Computed values

At the ωB97M-V/SMD//B3LYP-D4 level, the aqueous Si(CH$_3$)(OH)$_2$-NHSiH$_3$ + H$_2$F$_3$⁻ reaction (Si–N cleavage, SiCN cluster model) (3 additional explicit water molecules, 1 M etchant, associative mechanism) (remark: this method missed its lab check; in ωB97M-V/SMD it lies below a neighboring minimum, so is no barrier from that side) shows a ΔG$_{TS2}$ relative to the free reactants (Si-N breaking, T = 25 °C) of -2.2 kJ/mol.
At the ωB97M-V/SMD//B3LYP-D4 level, the reaction in which HF$_2$⁻ cleaves the Ge–N bond of GeF$_3$-NHGe(OH)$_3$, a model fragment of an oxidised germanium nitride surface, in an aqueous medium (3 additional explicit water molecules, 1 M etchant, associative mechanism) (remark: this method missed its lab check; in ωB97M-V/SMD it lies below a neighboring minimum, so is no barrier from that side) shows a ΔG(TS2, 3 H transfers) vs. separated reactants at 25 °C of -23.5 kJ/mol.
According to ωB97M-V/SMD//B3LYP-D4, the aqueous SiF$_3$-NHCH$_3$ + HF + H$_3$O⁺ reaction (Si–N cleavage, SiCN cluster model) (extra explicit H2O: 3, etchant: 1 mol/L, preassociated, mechanism: associative) (remark: this method missed its lab check; no saddle was found, so a constrained structure stands in for it) has a relative Gibbs energy of TS2 (Si-F formation and H transfer, 25 °C, separated reactants = 0) of -26.6 kJ/mol.
According to ωB97M-V/C-PCM//B3LYP-D4, the aqueous cleavage of the Si-O bond of Si(OH)2F-OH by HF2⁻ with NH4⁺ (3 further explicit waters, etchant at 1 mol/L, its parts already together, associative path) (remark: this method missed its lab check; in ωB97M-V/SMD it lies below a neighboring minimum, so is no barrier from that side) has a ΔG of TS2 vs. separated reactants (H transfer, 25 °C) of 20.0 kJ/mol.
According to PBE0-D3(BJ)/SMD//B3LYP-D4, hydrolytic cleavage of the germanium–oxygen bond of the GeO$_2$ model compound Ge(OH)$_3$-OGe(OH)$_3$ by H$_3$O⁺ in aqueous acid (2 additional explicit water molecules, 1 M etchant, associative mechanism) (remark: this method missed its lab check; in ωB97M-V/SMD it lies below a neighboring minimum, so is no barrier from that side; probably too high, as the hydronium must stay beside the bond) has a ΔG of TS2 vs. separated reactants (H transfer, 25 °C) of 42.4 kJ/mol and a relative Gibbs energy of TS3 (Ge-O scission and H transfer, 25 °C, separated reactants = 0) of 39.4 kJ/mol.
According to PBE0-D3(BJ)/SMD//B3LYP-D4, the reaction in which OH⁻ cleaves the Ge–N bond of GeF$_3$-NH$_2$, a model fragment of an oxidised germanium nitride surface, in an aqueous medium (3 additional explicit water molecules, 1 M etchant, associative mechanism) (remark: this method missed its lab check; in ωB97M-V/SMD it lies below a neighboring minimum, so is no barrier from that side) has a Gibbs free energy of TS2 (Ge–O bond formation) relative to the separated reactants at 25 °C of -57.6 kJ/mol.
At the ωB97M-V/SMD//B3LYP-D4 level, hydrolysis of Si(OSiH$_3$)$_2$Cl–OSiH$_3$ (a cluster mimicking SiO$_2$) at the Si–O bond promoted by H$_3$PO$_4$(aq) (3 additional explicit water molecules, 1 M etchant, associative mechanism) (remark: this method missed its lab check; a structure keeps a stray imaginary mode) shows a ΔG(TS2, 2 H transfers) vs. separated reactants at 25 °C of 70.5 kJ/mol.
At the r2SCAN-D4/SMD//B3LYP-D4 level, the aqueous cleavage of the Si-N bond of Si(NH2)3-NH2 (a cluster model of silicon nitride) by water (helped by H3PO4) (3 further explicit waters, etchant at 1 mol/L, associative path) (remark: this method missed its lab check; in ωB97M-V/SMD it lies below a neighboring minimum, so is no barrier from that side) shows a ΔG(TS2, 2 H transfers) vs. separated reactants at 25 °C of -36.4 kJ/mol.